Calculated properties

According to r2SCAN+rVV10, trigonal AcMgAgSb2 [P3m1, #156] has a magnetic moment per atom of 0.00 μB per atom.
At the r²SCAN level, monoclinic YMo2N5 [C2/c, #15] shows a magnetic moment per atom of 0.00 μB per atom.
According to r²SCAN, monoclinic La2NbO5 [C2/m, #12] has a magnetic moment per atom of 0.00 μB per atom.
At the r²SCAN level, InGe [P-4m2] shows a magnetic moment per atom of 0.00 μB per atom.
At the r2SCAN+rVV10 level, GaCrGeS5 [P1] (remark: the magnetic order is undecided) shows a magnetic moment per atom of 0.38 μB per atom.
At the r2SCAN+rVV10 level, monoclinic Ba3YN3 [P21/c, #14] shows a magnetic moment per atom of 0.00 μB per atom.
According to r2SCAN+rVV10, NbO(SeO3)F [P21/m] has a magnetic moment per atom of 0.00 μB per atom.
At the r²SCAN level, cubic Co3CuN [Pm-3m, #221] shows a magnetic moment per atom of 0.98 μB per atom.